Computed values

With r2SCAN+rVV10, we obtain for the band of the antisymmetric Al-O stretch of OH bonded to three Al (mixed with the bend of OH bonded to Al; motion of the slab's own bonds; 9 modes per cell) on surface-hydroxylated α-Al2O3(0001) with both non-bridging (5.1 nm⁻²) and bridging (5.1 nm⁻²) OH (cell area 1.4 nm²) (remark: not checked against measurements) an I_IR per cell (E ⊥ surface) of 0.0 km/mol.
Calculations on H_O in a-InNbO (In:Nb = 5:1) with DD-PBE0 (remark: a learned potential made the glass; not checked against measurements; single trapped electrons weren't searched, and may be lower in hybrids; some of its traps are shallow in r2SCAN, and may ionise in a larger cell) yield a spread (1σ) of the +1/-1 defect transition level over sites of 0.27 eV and a standard deviation among sites of the charge-state transition level (+1/-1), after any energetically downhill hop in either charge state of 0.24 eV.
Calculations on interstitial H in amorphous In-Ga-Zn oxide (In:Ga:Zn = 1:2:1) (171-atom sample no. 4, Fermi level at the conduction band minimum, against ½H2) with HSE06 (relaxed in HSE06) (remark: a learned potential made the glass; not checked against measurements) yield a defect formation energy at the lowest-energy site (q = -1, OH beside two trapped electrons) of 0.27 eV.
Calculations on Ga on Zr's site in monoclinic ZrO2 in P21/c (charge +1, spin 1, about C1 symmetry, nucleus: O with 1 Ga at 1.98 Å and 3 Zr at 2.24 to 2.41 Å, 2.86 Å from the atom with the most spin) with PBEsol on HSE06 geometries (remark: a lower, rearranged state exists) yield an isotropic hyperfine parameter a for ¹⁷O of -0.99 MHz, a uniaxial hyperfine constant b of the oxygen-17 nucleus (A∥ = a + 2b) of -5.28 MHz, a ¹⁷O quadrupole coupling constant of -2.35 MHz and a ∫(ρ↑ − ρ↓) dV over the atom's Voronoi cell of 0.070 electrons.
With r2SCAN+rVV10, we obtain for a surface Ru atom (bonded to H and 9 Ru; level with the adsorbate-free surface's top heavy atom) beside intact adsorbed SiH2(NEt2)2 on bare Ru(0001) (coverage 0.63 per nm²) (remark: at best metastable, as a reacted form is lower) a d(Ru–H) of 1.97 Å, a d_min(Ru–Ru) of 2.58 Å and an upper end of the Ru–Ru bond-length range of 2.73 Å.
Calculations on solid Fe(C17H29)(C13H19) (C17H29 has SMILES CC(C)(C)c1cc(C(C)(C)C)[c-](C(C)(C)C)c1, C13H19 has SMILES C=C(C)[CH-]C1=CCC2CC1C2(C)C) (crystal of discrete molecules, P212121, 4 f.u. per primitive cell) with r2SCAN-D4//rev-vdW-DF2 (remark: the same calculation in rev-vdW-DF2 missed its lab check on differences between like compounds) yield a static-lattice sublimation energy of 118.6 kJ/mol, a heat of sublimation at 298 K (approximated as static energy − 2RT) of 113.6 kJ/mol and a D4 London dispersion contribution to the sublimation energy (no vibrations) of 92.2 kJ/mol.
With r2SCAN, we obtain for the Al–H complex (Al(Zr)–H(i)) in HfZrO4 in Pc (total magnetic moment 1 μB for q = +1 and 0 μB for q = 0) (remark: the same atoms are lower as another defect; one charge would lose its carrier to a band; such values missed their lab check) an energy of the effective phonon mode at charge +1, 1D configuration coordinate for the +1/0 transition of 22 meV, a Franck–Condon relaxation energy in charge state 0 after a vertical transition from charge state +1 of 1.42 eV, a Huang–Rhys factor for lattice relaxation after the charge-state change +1 → 0, evaluated in charge state 0 of 36, an energy of the effective phonon mode at charge 0, 1D configuration coordinate for the +1/0 transition of 35 meV and a PL band width W(0 K) for electron capture by the +1 state of 0.60 eV.
Calculations on Ti-substituted Hf0.75Zr0.25O2 (monoclinic, P21/c) with a Ti cation fraction of 3.12% (σ = 0, single SQS configuration, Hf23Zr8TiO64) with HSE06 on r2SCAN+rVV10 geometries (remark: not checked against measurements) yield a calculated band gap (counting any defect levels) of 4.65 eV.
With rev-vdW-DF2, we obtain for an ordered monolayer of the thiol C18H38S (R-SH → RS* + H*, R = octadecyl, H* on a surface anion) on adsorbate-free hexagonal-phase La2O3(0001) (3.74 molecules per square nanometre, with 2 in the computational cell) (remark: includes a rearrangement of the surface) a n(gauche) for the tail bonds of 0 per cell, an average number of bonds to the surface of 3 per molecule and an average S–La bond length (molecule–surface) of 3.10 Å.
With r2SCAN on HSE06 geometries, we obtain for the Bi–S complex (Bi(Ge)–S(Ge)) in Ge-I (at the measured lattice, charge 0, spin 1/2, about Cs symmetry, nucleus: S with 3 Ge at 2.31 to 2.67 Å, part of the defect, 2.67 Å from the atom with the most spin) (remark: this charge is never the stable one; sensitive to the k-mesh) a C_Q(³³S) of 22.3 MHz and a ∫(ρ↑ − ρ↓) dV over the atom's Voronoi cell of 0.132 electrons.
Calculations on a Zn-on-Hf substitution (Zn(Hf)) in HfB2 in P6/mmm with r2SCAN (remark: not checked against measurements; may not be converged with the cell's size) yield a dissolution energy of Zn with elemental bulk Zn and Hf as reference states of 4.63 eV.
With PBEsol on r2SCAN geometries, we obtain for Ga migration by the vacancy mechanism in MoP in P-6m2 (on Mo's site, paired with a vacancy of Mo) (remark: not checked against measurements; a structure wasn't relaxed in its final electronic state) an E_b(solute–vacancy), with E_b > 0 for attraction of 0.33 eV.